DFT results

compound & space group & system & functional & remark & overall reaction energy per atom removed [eV] \\
\hline
SnF4 in its bulk form & I4/mmm & etch reaction SnF4(s) + HNMe2(g) → SnF3(NMe2)(g) + HF(g) & rev-vdW-DF2//r2SCAN+rVV10 & only r2SCAN+rVV10 has a lab check's verdict & 1.72 \\
MgCl2(10-14) facet & - & reaction Mg* + 2 Cl* + CH3CN(g) → Mg vacancy + MgCl2(CH3CN)(g) at a top Mg atom (originally bonded to 5 Cl), surface unit cell of 1.56 nm² & ωB97M-V//r2SCAN+rVV10 & not checked against measurements & 2.31 \\
InF3(01-12) facet & - & reaction In* + 3 F* + 3 HCl(g) → In vacancy + InCl3(g) + 3 HF(g) at a top In atom (originally bonded to 6 F), surface unit cell of 1.17 nm² & HSE06-D3(BJ)//r2SCAN+rVV10 & r2SCAN+rVV10 missed its lab check on which materials etch & 2.76 \\
β-ZrF4(100) with one added ZrF4 unit & - & reaction Zr* + 4 F* + Ga(NMe2)3(g) → ZrF3(NMe2)(g) + GaF(NMe2)2(g) at the added Zr atom (originally bonded to 6 F), surface unit cell of 1.54 nm² & r2SCAN+rVV10 & this method missed its lab check on which materials etch & 2.43 \\
YF3(010) facet & - & reaction Y* + 3 F* + 3 Hacac(g) → Y vacancy + Y(acac)3(g) + 3 HF(g) at a top Y atom (originally bonded to 8 F), surface unit cell of 1.66 nm² & RPBE//r2SCAN+rVV10 & r2SCAN+rVV10 missed its lab check on which materials etch & 2.89 \\
bulk LaF3 & P-3c1 & etch reaction LaF3(s) + THF(g) → LaF3(THF)(g) & r2SCAN+rVV10 & - & 3.55 \\
amorphous AlF3 & - & reaction Al* + 3 F* + SiCl4(g) → Al vacancy + AlF2Cl(g) + SiFCl3(g) at a top Al atom (originally bonded to 5 F), 1.39 nm² cell & HSE06-D3(BJ)//r2SCAN+rVV10 & r2SCAN+rVV10 missed its lab check on which materials etch; one site of one small amorphous model & 3.65 \\
bulk HfF4 & C2/c & etch reaction HfF4(s) + CO(g) → HfF4(CO)(g) & HSE06-D3(BJ)//r2SCAN+rVV10 & only r2SCAN+rVV10 has a lab check's verdict & 2.07 \\
CoCl2(10-14) facet & - & reaction Co* + 2 Cl* + 2 C2H6(g) → Co vacancy + Co(C2H5)2(g) + 2 HCl(g) at a top Co atom (originally bonded to 5 Cl), surface unit cell of 1.49 nm² & r2SCAN+rVV10 & this method missed its lab check on which materials etch; another spin state is close in energy & 6.64 \\
HfF4(100) facet & - & reaction Hf* + 4 F* + 2 Ga(NMe2)3(g) → Hf vacancy + HfF2(NMe2)2(g) + 2 GaF(NMe2)2(g) at a top Hf atom (originally bonded to 6 F), surface unit cell of 1.52 nm² & ωB97M-V//r2SCAN+rVV10 & r2SCAN+rVV10 missed its lab check on which materials etch & 4.54 \\
HfO2 in its bulk form & P21/c & etch reaction HfO2(s) + 4 iPrOH(g) → Hf(OiPr)4(g) + 2 H2O(g) & rev-vdW-DF2//r2SCAN+rVV10 & only r2SCAN+rVV10 has a lab check's verdict & 1.40 \\
ZnO in its bulk form & P63mc & etch reaction ZnO(s) + 2 HCl(g) + 2 THF(g) → ZnCl2(THF)2(g) + H2O(g) & rev-vdW-DF2//r2SCAN+rVV10 & only r2SCAN+rVV10 has a lab check's verdict & -1.51 \\
CuCl2(001) facet & - & reaction Cu* + 2 Cl* + CH3OH(g) → Cu vacancy + CuCl(OCH3)(g) + HCl(g) at a top Cu atom (originally bonded to 4 Cl), surface unit cell of 1.67 nm² & RPBE//r2SCAN+rVV10 & r2SCAN+rVV10 missed its lab check on which materials etch; a lower magnetic state may exist; its electronic state is in doubt & 1.80 \\
bare monoclinic ZrO2(-111) & - & reaction Zr* + 4 Hacac(g) → Zr vacancy holding 4 H + Zr(acac)4(g) at a top Zr atom (originally bonded to 6 O), 1.33 nm² cell & RPBE//r2SCAN+rVV10 & r2SCAN+rVV10 missed its lab check on which materials etch & -0.80 \\
ZnF2(110) facet & - & reaction Zn* + 2 F* + CO(g) → Zn vacancy + ZnF2(CO)(g) at a top Zn atom (originally bonded to 5 F), surface unit cell of 1.65 nm² & RPBE//r2SCAN+rVV10 & not checked against measurements & 1.74 \\
amorphous-phase AlOF & - & reaction Al* + 3 F* + 2 SiCl4(g) → Al vacancy + AlFCl2(g) + 2 SiFCl3(g) at a top Al atom (originally bonded to 4 F and 2 O), on a reconstructed surface, cell area 1.39 nm² & HSE06-D3(BJ)//r2SCAN+rVV10 & r2SCAN+rVV10 missed its lab check on which materials etch; one site of one small amorphous model & 4.72 \\